Computed values

Q: What does transition-state theory on optB88-vdW//r2SCAN+rVV10 give for the reaction O-H* + Hf(NO3)4 → O-Hf(NO3)3* + HNO3 at a full inhibitor layer of butanethiol (bound by BuSH + OH* → C4H9S* + H2O; 3.3 per nm²), less one molecule per cell, on amorphous HfO2 with 6.7 OH/nm² (1.19 nm² supercell, gas pressure 10 Pa) (remark: not checked against measurements; a higher saddle may lie on the way; an unconfirmed saddle; one patch of a glass that a learned potential made; with estimated vibrations)?
A: The log10 of the net rate per site in s⁻¹, ignoring competing reactions (150 °C) is 4.1, the log10 of the net rate per site in s⁻¹, ignoring competing reactions (250 °C) is 4.0 and the log10 of the net rate per site in s⁻¹, ignoring competing reactions (350 °C) is 4.0.

Q: What does rev-vdW-DF2//r2SCAN+rVV10 give for the reaction C4H12NOSi* + H2 → C4H13NOSi + H* at a full inhibitor layer of bis(dimethylamino)dimethylsilane (bound by SiMe2(NMe2)2 + H* → SiC4H12N* + C2H7N; 1.9 per nm²) on disordered RuO2 adlayer on Ru(0001) with surface OH coverage of 3.8 per nm² (model of native RuOx on Ru) (lateral cell area: 1.57 nm²) (remark: r2SCAN+rVV10 missed its lab check on layers' densities and losses; its electronic state is in doubt; one patch of a glass that a learned potential made; the reference surface relaxed to a lower form; the surface rearranged as it relaxed)?
A: The activation barrier (from the adsorbed state) is 0.27 eV, the transition-state energy (relative to the separated reactants) is 0.22 eV, the reaction energy (from the separated reactants to the adsorbed products) is -0.56 eV, the reaction energy (from the separated reactants to the separated products) is 0.77 eV and the desorption energy of the gaseous product is 1.33 eV.

Q: What does transition-state theory on optB88-vdW//r2SCAN+rVV10 give for the reaction [C4H9S]* + Hf(OtBu)4 → OtBu* + [C4H9S]Hf(OtBu)3 (Hf(OtBu)4 = tetrakis(tert-butoxo)hafnium) at a full inhibitor layer of butanethiol (bound by BuSH → C4H9S* + ½ H2; 6.1 per nm²), less one molecule per cell, on bare W(110) (1.48 nm² cell, gas at 10 Pa) (remark: not checked against measurements; from a constrained structure, not a true saddle; the reference layer relaxed to a lower form; with estimated vibrations)?
A: The log10 of the rate constant of the reaction from the adsorbed state in s⁻¹ (250 °C) is -71.2.

Q: What does transition-state theory on r2SCAN+rVV10 give for tetrakis(ethylmethylamido)hafnium adsorbed on pristine cubic TaN(100), distorted (lateral cell area: 1.54 nm²) (remark: not checked against measurements; a structure isn't fully relaxed; the ideal slab's distortion is peculiar to this cell)?
A: The Arrhenius activation energy of molecular desorption (250 °C) is 3.75 eV, the log10 of the prefactor of molecular desorption in s⁻¹ (250 °C) is 24.1, the log10 of the rate constant of molecular desorption in s⁻¹ (150 °C) is -20.6, the log10 of the rate constant of molecular desorption in s⁻¹ (250 °C) is -12.0, the log10 of the rate constant of molecular desorption in s⁻¹ (350 °C) is -6.3 and the log10 of the rate constant of molecular desorption in s⁻¹ (450 °C) is -2.1.

Task: estimate the transition-state theory on r2SCAN+rVV10 result for the reaction O-H* + Ta(NtBu)(NMe2)3 → O-Ta(NtBu)(NMe2)2* + HNMe2 (Ta(NtBu)(NMe2)3 = (tert-butylimido)tris(dimethylamido)tantalum) at a full inhibitor layer of (dimethylamino)trimethylsilane (bound by SiMe3(NMe2) + H* → SiC3H9* + C2H7N; 2.8 per nm²), less one molecule per cell, on amorphous SiO2 with 4.1 OH per nm² (1.45 nm² cell, gas at 10 Pa) (remark: not checked against measurements; includes a rearrangement of the surface; one patch of a glass that a learned potential made; the slab has a lower form; with estimated vibrations).
Answer: log10 of the prefactor of the reaction from the adsorbed state in s⁻¹ (250 °C) 12.2, log10 of the reverse rate constant in s⁻¹ (250 °C) 6.5 and log10 of the reaction probability per collision (250 °C) -0.7

Task: estimate the rev-vdW-DF2//r2SCAN+rVV10 result for the reaction NH2* + HexSH → C6H13S* + NH3 (HexSH = hexanethiol) on a-Si3N4 with an areal density of 4.3 per nm² for NH2 and 4.3 per nm² for NH (lateral cell area: 1.16 nm²) (remark: not checked against measurements; its edge-sharing tetrahedra may be unusually reactive; one patch of a glass that a learned potential made; the slab has a lower form).
Answer: reaction energy (from the separated reactants to the adsorbed products) -0.90 eV and desorption energy of the gaseous product 0.52 eV

Q: What does transition-state theory on rev-vdW-DF2//r2SCAN+rVV10 give for the reaction [C4H9S]* + Ru(EtCp)(NC4H4) → EtCp* + [C4H9S]Ru(NC4H4) (Ru(EtCp)(NC4H4) = (ethylcyclopentadienyl)(pyrrolyl)ruthenium) at a full inhibitor layer of butanethiol (bound by BuSH → C4H9S* + ½ H2; 6.1 per nm²) on Cu (111), bare (1.48 nm² supercell, gas pressure 10 Pa) (remark: not checked against measurements; a structure isn't fully relaxed; a surface atom is drawn up, over an unknown barrier; an inhibitor lifts off the surface, over an unknown barrier; from a constrained structure, not a true saddle; the final products' energy is unknown; with estimated vibrations)?
A: The log10 of the net rate per site in s⁻¹, ignoring competing reactions (150 °C) is -49.7, the log10 of the net rate per site in s⁻¹, ignoring competing reactions (250 °C) is -40.3 and the log10 of the net rate per site in s⁻¹, ignoring competing reactions (350 °C) is -33.9.

Q: What does transition-state theory on optB88-vdW//r2SCAN+rVV10 (no better than guessing on published processes) give for the initial uptake of (cyclopentadienyl)tris(dimethylamido)hafnium with no inhibitor on TiN(111), with a full layer of NH in the places of the next N versus amorphous SiO2 with 4.1 OH per nm² (precursor at 10 Pa) (remark: r2SCAN+rVV10 missed its lab check on sticking probabilities; first steps on ideal surfaces, not a film's selectivity; one patch of a glass that a learned potential made; the slab has a lower form; this approach missed its lab check on selectivity; uptake on NH-covered TiN may be too high)?
A: The log10 of the uptake rate on NH-covered TiN over that on SiO2 (150 °C) is -18.5, the log10 of the uptake rate on NH-covered TiN over that on SiO2 (250 °C) is -16.7 and the log10 of the uptake rate on NH-covered TiN over that on SiO2 (350 °C) is -15.5.

Q: What does r2SCAN+rVV10 give for the reaction [C4H9S]* + NiCp2 → C5H5* + [C4H9S]Ni(C5H5) (NiCp2 = bis(cyclopentadienyl)nickel) at a full inhibitor layer of butanethiol (bound by BuSH → C4H9S* + ½ H2; 5.6 per nm²) on bare TiN(100) slab (lateral cell area: 1.78 nm²) (remark: not checked against measurements; from a constrained structure, not a true saddle; the reference layer relaxed to a lower form)?
A: The transition-state energy (relative to the separated reactants) is 4.94 eV and the activation barrier (from the adsorbed state) is 5.34 eV.

Task: estimate the optB88-vdW//r2SCAN+rVV10 result for the reaction MoF6 → MoF5* + F* on Mo(110)-(2×1)-O (0.5 ML, threefold hollow sites) (lateral cell area: 1.12 nm²) (remark: r2SCAN+rVV10 missed its lab check on barriers; from a constrained structure, not a true saddle; its electronic state is in doubt).
Answer: transition-state energy (relative to the separated reactants) -1.19 eV

Task: estimate the transition-state theory on r2SCAN+rVV10 result for the reaction [C5H7O2]* + Mo(NMe2)4 → NMe2* + [C5H7O2]Mo(NMe2)3* (Mo(NMe2)4 = tetrakis(dimethylamido)molybdenum) at a full inhibitor layer of acetylacetone (enol) (bound by Hacac + OH* → C5H7O2* + H2O; 3.6 per nm²) on amorphous Al2O3 with 7.2 OH/nm² (1.11 nm² supercell, gas pressure 10 Pa) (remark: not checked against measurements; from a constrained structure, not a true saddle; one patch of a glass that a learned potential made; the slab has a lower form; the top may be a constrained point on the way into the layer; with estimated vibrations).
Answer: log10 of the rate constant of the reaction from the adsorbed state in s⁻¹ (250 °C) -15.5

Q: What does transition-state theory on optB88-vdW//r2SCAN+rVV10 give for MoO2Cl2 adsorbed on a full inhibitor layer of aniline (bound by aniline → C6H6N* + ½ H2; 3.4 per nm²), less one molecule per cell, on clean WC(0001) (W-terminated) (lateral cell area: 0.88 nm²) (remark: not checked against measurements; the layer has a lower form; with estimated vibrations)?
A: The Arrhenius activation energy of molecular desorption (400 °C) is 4.25 eV, the log10 of the rate constant of molecular desorption in s⁻¹ (250 °C) is -22.5, the log10 of the rate constant of molecular desorption in s⁻¹ (400 °C) is -13.4 and the log10 of the rate constant of molecular desorption in s⁻¹ (550 °C) is -7.6.